Computed values

formula	system	theory	vacuum level shift on adsorption [eV]
benzene adsorbed on bare Si(100), with buckled dimers (p(2×2))	0.85 intact molecules per nm²	r2SCAN+rVV10	-0.72